| Formula | Symmetry | System | Theory | d_min(I–I) [Å] | Shortest I–Mo distance [Å] | d_min(Mo–Mo) [Å] |
|---|---|---|---|---|---|---|
| Mo (molybdenum) | Im-3m | iodine atoms randomly occupying molybdenum lattice sites, defect-to-lattice-site ratio 3.0:100 | GGA-PBEsol | 3.06 | 2.61 | 2.61 |